First-principles data

PBEsol gives a (11-20)-oriented surface of vanadium hafnium niobium carbide VHfNbC3 (space group P3m1) (4.7 Å thin film) a work function of 3.94 eV.